Simulation summary

PBEsol ΔSCF on r2SCAN+rVV10 geometries gives an F atom (bonded to Si of the surface) of reacted NF3 (split into CH3F2N (with CH3 from the slab, with no bond to the surface) and F (on Si)) on a-SiO2 with CH3 bonded to surface Si at 4.1 groups/nm² (adsorbed at an areal density of 0.69/nm²) (remark: not checked against measurements; one small patch, and a learned potential made the glass; other products may be lower) a ΔBE(F 1s) vs. F bonded to N in NF3(g) of -2.95 eV.